Computed values

CuC6N2H4SCl (space group Ima2) by HSE06 → calculated Eg^dir 1.73 eV, calculated band gap including spin-orbit coupling 1.66 eV
NaTlReCl₆ (space group P-31c) by HSE06 → calculated Eg^dir 2.88 eV
C5H8O5Zn (space group P21/c) by HSE06 → calculated Eg^dir 6.16 eV, calculated band gap including spin-orbit coupling 6.11 eV
CmBr₂ (space group P6₃/mmc) by HSE06 → calculated Eg^dir 1.70 eV
AgPO3 (space group P21/c) by r²SCAN → calculated Eg^dir 2.86 eV
YZnNpO₆ (space group P-31c) by r²SCAN → calculated Eg^dir 1.12 eV, calculated band gap including spin-orbit coupling 0.90 eV
In₃Sb₅O₁₂ (space group I-43m) by HSE06 → calculated Eg^dir 3.55 eV, calculated band gap including spin-orbit coupling 3.54 eV, calculated lowest direct bandgap including spin-orbit interaction 3.54 eV
Ba₂Sc₂(B₂O₅)(BO₃)₂ (space group C2/c) by HSE06 → calculated Eg^dir 5.32 eV, calculated band gap including spin-orbit coupling 5.32 eV
Li₅CrO₄ (space group P2/m) by HSE06 → calculated Eg^dir 4.88 eV
Rb₂NaLaCl₆ (space group P2₁/c) by HSE06 → calculated Eg^dir 6.85 eV, calculated band gap including spin-orbit coupling 6.75 eV
C20H16Cd2N10O16 (space group P-1) by HSE06 → calculated Eg^dir 3.05 eV, calculated band gap including spin-orbit coupling 3.05 eV
Nd₃CBr₅ (space group P-1) by r2SCAN+rVV10 (remark: 4f levels left out) → calculated Eg^dir 0.61 eV
Mn₂GaO₄ (space group P4₁22) by HSE06 → calculated Eg^dir 2.83 eV
Na₆(AsF₆)F₆ (space group P-1) by r²SCAN → calculated Eg^dir 0.95 eV
Zn₂MnTe₃ (space group Cc) by HSE06 → calculated Eg^dir 2.69 eV, calculated band gap including spin-orbit coupling 2.50 eV
Ca2FeNpO6 (space group P-1) by r2SCAN+U → calculated Eg^dir 1.29 eV, calculated band gap including spin-orbit coupling 0.96 eV
C13H20ClGaN2O2 (space group P-1) by HSE06 → calculated Eg^dir 3.92 eV, calculated band gap including spin-orbit coupling 3.92 eV
LiPb2NpTe4 (space group P2/m) by HSE06 → calculated Eg^dir 1.38 eV
Rb₂Ce₂Fe₄O₉ (space group Cmmm) by HSE06 → calculated Eg^dir 1.32 eV
C₆H₁₂N₂O₃ (space group P-1) by r2SCAN+rVV10 → calculated Eg^dir 5.06 eV
NaMg2InF8 (space group Cmmm) by HSE06 → calculated Eg^dir 7.30 eV, calculated band gap including spin-orbit coupling 7.30 eV
FrRbO₂ (space group C2/c) by HSE06 → calculated Eg^dir 3.02 eV, calculated band gap including spin-orbit coupling 2.99 eV, calculated lowest direct bandgap including spin-orbit interaction 2.99 eV
K₃MnO₃ (space group P2₁/c) by HSE06 → calculated Eg^dir 3.18 eV
Sr₂LaMoO₆ (space group P2₁/c) by HSE06 → calculated Eg^dir 1.63 eV
Cu₂CdO₄ (space group I4₁/a) by HSE06 → calculated Eg^dir 1.76 eV, calculated band gap including spin-orbit coupling 1.76 eV
AgInO(SO₄) (space group C2/c) by HSE06 → calculated Eg^dir 3.55 eV, calculated band gap including spin-orbit coupling 3.37 eV
C4H5O4NS (space group P-1) by HSE06 → calculated Eg^dir 4.86 eV, calculated band gap including spin-orbit coupling 4.80 eV
NaCuAl₂Se₄ (space group I-42m) by HSE06 → calculated Eg^dir 2.24 eV, calculated band gap including spin-orbit coupling 2.20 eV
K₃NdAc₂Se₆ (space group C2/m) by HSE06 (remark: 4f levels left out) → calculated Eg^dir 3.17 eV, calculated band gap including spin-orbit coupling 2.88 eV, calculated lowest direct bandgap including spin-orbit interaction 3.04 eV
Mg₂GeBr₆ (space group P-31m) by HSE06 → calculated Eg^dir 3.98 eV, calculated band gap including spin-orbit coupling 3.95 eV
S₄Br₂O₁₅ (space group P1) by HSE06 → calculated Eg^dir 4.12 eV, calculated band gap including spin-orbit coupling 4.09 eV
BeIn₂Cl₄ (space group I-42m) by r2SCAN+rVV10 → calculated Eg^dir 0.35 eV